GeSi3O8 (C2), +2% biaxial strain in the (001) plane by RPBE → hole eff. mass (directional harmonic avg.) 2.401 m_0
ordered Al0.5InGa0.5O3 (No. 146), at the lattice parameters of ScIn2GaO6 by DFT-PBE → mean NN distance 2.005 Å, mean distance between the aluminum site and the 6 closest atoms 2.031 Å
In2BSb3 (Imm2), -1.2% uniaxial strain along [001] by r2SCAN+D4 → electronic density of states near the Fermi level (within about 0.2 eV) 0.047 states/eV per atom
InYAl2N4 (No. 156) by DFT-PBE → lowest zone-centre optic mode frequency (negative when imaginary) 60.65 cm⁻¹
ordered Mg0.5Zn0.5O (No. 115) by PET-OMat-S (machine-learned potential) → lowest zone-centre optic mode frequency (negative when imaginary) 109.7 cm⁻¹
RuNiAl4 (No. 166) by DFT-PBE → volume per atom 16.2 A^3/atom
K2VNbO6 (No. 6) by DFT-PBEsol (remark: doubtful) → conduction-band effective mass 0.60 m_0
EuIr2Ga3 (Cmcm) by PBE+U → volume per atom 19.1 A^3/atom